We ran LAK on r²SCAN geometries on a Ga atom (bonded to 4 O at 1.84 to 1.89 Å) in underdense amorphous InGaZnO4 of density 5.24 g/cm³ (melt-quench model no. 1, without defects) (remark: such values missed their lab check; a learned potential made the glass) and found that its quadrupole interaction constant C_Q of the ⁷¹Ga nucleus is 12.5 MHz.